Computed values

crystal; space group; case; method; remark; result
gaseous SbOF; -; name: fluorooxoantimony; r2SCAN-D4//ωB97X-D3(BJ); not checked against measurements; "vertical ionization energy 10.65 eV; AIE 10.27 eV; vertical EA 1.50 eV; EA (adiabatic) 1.71 eV; VDE of the anion 1.77 eV"
diamond cubic silicon; -; O_i-Al_Si associate, charge -1, C1 but nearly Cs symmetry, atom: the defect's O, with 1 Si and 1 Al as neighbours; r²SCAN; -; valence angle ∠(Si–O–Al) 155 °
HI(a) → H(a) + I(a) dissociation step on the Ru(0001) facet; -; -; optB88-vdW//rev-vdW-DF2; not checked against measurements; surface reaction energy ΔE, each adsorbate in its own cell -2.32 eV
a-Al2O3 surface, no adsorbates; -; reaction AlCl3(CO)2* + 3 H* (on O) → Al vacancy holding 3 H + AlCl3(CO)2(g) at a top Al atom (originally bonded to 3 O), 1.11 nm² cell; RPBE//r2SCAN+rVV10; "not checked against measurements; a state may be metastable; one patch of a glass that a learned potential made"; energy change on desorption of the etch product 0.85 eV
the reaction SiI2OC(CH3)(CHC(CH3)(O))* → acac* + SiI2* on Co/Si-terminated CoSi(100); -; acac: acetylacetonate; optB88-vdW//rev-vdW-DF2; "the same calculation in rev-vdW-DF2 missed its lab check; an adsorbate has partly split; the barrier may be too low, as DFT didn't follow the whole path"; forward barrier E_a,fwd, referenced to the adsorbed reactant 0.65 eV
m-hafnium oxide; -; C_O-C_O associate, charge -1, spin 1/2, on the O site with 4 Hf at a mean 2.20 Å and the O site with 3 Hf at a mean 2.08 Å, about C1 symmetry, nucleus: Hf with 6 O at 2.07 to 2.27 Å and 1 C at 2.35 Å, 3.7 Å from the atom with the most spin; HSE06; -; "N↑ − N↓ in the atom's Voronoi cell 0.051 electrons; s-orbital spin population in the atom's PAW sphere 0.001 electrons; p contribution to the site's PAW-sphere spin magnetisation 0.002 electrons; atomic d spin population ρ_d (PAW sphere) 0.041 electrons"
the gas-phase reaction PtBr2 → PtBr + Br; -; -; ωB97M(2)//PBE0-D3(BJ); "not checked against measurements; spin-orbit coupling is treated only roughly; the program warned about an electronic state"; bond dissociation enthalpy at 298 K 289.4 kJ/mol
Ta; Im-3m; Li on Ta's site; PBEsol; this method missed its lab check; triply degenerate eigenvalue of the elastic dipole tensor (> 0 for dilatation of the crystal) -3.8 eV
the reaction CH3NCH* → CH3N* + CH* on Mo(110); -; -; harmonic transition-state theory on r2SCAN+rVV10//rev-vdW-DF2; the same calculation in rev-vdW-DF2 missed its lab check on barriers; "log10(k_1/s⁻¹), forward step, T = 200 °C 4.6; log10(k_1/s⁻¹), forward step, T = 300 °C 6.1; log10(k_1/s⁻¹), forward step, T = 400 °C 7.2; lg(k_rev/s⁻¹) at 300 °C, site-normalised, unit coverages -4.7"
dissociative electron ionisation of an isolated LaCl2 molecule giving neutral LaCl, Cl⁺ and 2 outgoing electrons; -; -; CCSD(T)//ωB97X-D3(BJ); "not checked against measurements; a ground state's spin is unsure"; thermochemical threshold at 0 K 18.02 eV
reaction Ir(CH3NC(CH2)NCH3)(CO)2* → Ir(CO)2* + CH3NC(CH2)NCH3* on Si-terminated IrSi(011) (axes b < a < c); -; -; optB88-vdW//rev-vdW-DF2; the same calculation in rev-vdW-DF2 missed its lab check; forward barrier E_a,fwd, referenced to the adsorbed reactant 0.50 eV
C15 CaPt2; Fd-3m; r2SCAN structure; HSE06 + Boltzmann transport with a constant relaxation time; "the same calculation in r2SCAN missed its lab check on Hall coefficients for a constant mean free path; the mean Hall coefficient's sign depends on the scattering that is assumed"; weak-field ordinary Hall coefficient at 295 K 1.51 ×10⁻¹⁰ m³/C
Cl-for-Al substitution at the Σ3 (112)[1-10] STGB of L1_2 Al3Sc; -; 1.64 nm² per solute atom; r²SCAN; not checked against measurements; min E_seg vs. substitutional solute in bulk Al3Sc (E_seg < 0: segregation favored) -1.52 eV
vacuum-separated Hf0.5Zr0.5O2 (111) slab containing 5 cation planes and constructed from the non-centrosymmetric orthorhombic structure (space group Pca2_1); -; polar axis c, Hf and Zr in alternate planes, with 3 NH3 taken up on each face per 45 Å² cell; LDA on r2SCAN+rVV10 geometries; "not checked against measurements; sensitive to the arrangement of H"; E_vac at the face with positive polarisation charge referenced to E_vac at the face with negative polarisation charge -1.21 eV
a single Cu adatom on Co(0001) with a quarter monolayer of S; -; -; transition-state theory on r2SCAN+rVV10 with RPBE's prefactor; "not checked against measurements; the added element's arrangement is assumed"; "jump rate per path along the easiest diffusion direction at 25 °C 27 s⁻¹; jump rate per path along the easiest diffusion direction at 100 °C 4300 s⁻¹; jump rate per path along the easiest diffusion direction at 250 °C 1.4e+06 s⁻¹; jump rate per path along the easiest diffusion direction at 400 °C 3.4e+07 s⁻¹"
amorphous multicomponent oxide with In, Ga and Zn cations in a mole ratio of 3:1:1; -; "O atom (bonded to 2 In and 1 Ga; 3.20 Å from the defect) at an O vacancy (charge 0; the missing O was bonded to 2 In and 1 Zn; nearest metals In at 2.0 Å, Zn at 2.1 Å, In at 2.6 Å, In at 2.7 Å and Ga at 3.4 Å)"; r²SCAN; "not checked against measurements; a learned potential made the glass; it may ionize in a larger cell; with the core hole its sign may differ"; "initial-state chemical shift of the O 1s binding energy from its mean in the defect-free film 0.34 eV; initial-state ΔBE(O 1s) vs. the same atom without the defect 0.05 eV"